Computed values

crystal  case  theory  remark  C_Q (e²qQ/h) of ⁶⁷Zn [MHz]
low-density amorphous structure of InGaZnO$_{4}$ at 4.75 grams per cubic centimetre  Zn atom (bonded to 4 O; 2.45 Å from the defect) at an O vacancy holding one H (charge -1; as H on metal; the missing O was bonded to 2 In and 1 Zn; nearest metals In at 2.1 Å, In at 2.1 Å, Zn at 2.2 Å, Zn at 2.7 Å and Zn at 3.6 Å)  LAK on r2SCAN geometries  such values missed their lab check; a learned potential made the glass; metals trap two of the electrons, and in HSE06 such forms are almost never as stable as charge +1  30.6